BaIrGa2 in Cmmm | DFT (LDA) (remark: doubtful: it includes the strain energy of another functional's geometry) | relative energy E$_{rel}$ (reference: Cmcm structure): 67.43 meV per atom